{"formula": "Li₃Mo₄O₈", "sg": "P2, #3", "xc": "r2SCAN+U", "magnetic moment per atom [μB/atom]": 0.0}
{"formula": "PrNiAs₂", "sg": "P4/nmm, #129", "case": "(0 0 1)-oriented surface", "xc": "RPBE", "oxygen adsorption energy calculated with the RPBE functional [eV]": 0.46}
{"formula": "GaSbO₄", "sg": "P2₁/c, #14", "xc": "r2SCAN+rVV10", "E_form [eV atom⁻¹]": -1.9}
{"formula": "SrLaAl₂O₅F", "sg": "Cmcm, #63", "xc": "r²SCAN", "mean atomic volume [A^3/atom]": 11}
{"formula": "YMg₅Zn₁₄O(OH)₂₀F₁₉", "sg": "P1, #1", "xc": "r²SCAN", "stabilisation energy of the self-trapped hole relative to the delocalised hole [eV]": 1.31, "energy of the self-trapped hole level above the valence band maximum [eV]": 2.79}
{"formula": "CsCl-type RuGa", "case": "(2 2 1)-oriented surface", "xc": "r²SCAN", "specific surface energy [J/m2]": 2.1}
{"formula": "Al₅O₆(AsO₄)", "sg": "P1, #1", "xc": "HSE06", "calculated smallest direct gap [eV]": 5.49}
{"formula": "Ba3SrSi2", "sg": "P21/m", "xc": "PBEsol", "mean atomic volume [A^3/atom]": 35}